Crystal, Space group, System, Method, Bond length d of the most stretched Ni–Ni pair at a shear strain of 12.2% [angstrom], Bond length d of the most stretched Ni–Ni pair at a shear strain of 13.1% [angstrom], Bond length d of the most stretched Ni–Ni pair at a shear strain of 14% [angstrom], Bond length d of the most stretched Ni–Ni pair at a shear strain of 15.8% [angstrom], Bond length d of the most stretched Ni–Ni pair at a shear strain of 17.5% [angstrom]
orthorhombic Ni₂Si, No. 62, "Co₂Si structure with b < a < c, sheared on the (010) plane in the [100] direction, remaining stresses relaxed to zero", r2SCAN meta-GGA, 3.053, 3.086, 3.136, 3.221, 3.319